DFT results

IrSi (space group Pnma), nickel diffusion by exchange with a vacancy, substitutional on the Ir site, paired with an Ir vacancy, b < a < c setting, chemical potentials limited by the elemental phases or spontaneous vacancy formation, competing compounds neglected | optB86b-vdW on r²SCAN geometries (remark: the same calculation in r2SCAN missed its lab check; an upper bound; diffusion in real samples may be far faster) | activation energy of diffusion with equilibrium vacancies (Ir-rich) 4.36 eV | activation energy of diffusion with equilibrium vacancies (Si-rich) 3.06 eV
TiB2 (space group P6/mmm), bismuth diffusion by exchange with a vacancy, Ti-substitutional, in a pair with V_Ti, rich limits at Δμ_i = 0 or zero vacancy formation energy, whichever is reached first, without other compounds | RPBE on r²SCAN geometries (remark: the same calculation in r2SCAN missed its lab check; may not be converged with the cell's size; an upper bound; diffusion in real samples may be far faster) | activation energy of diffusion with equilibrium vacancies (Ti-rich) 9.57 eV | activation energy of diffusion with equilibrium vacancies (B-rich) 6.47 eV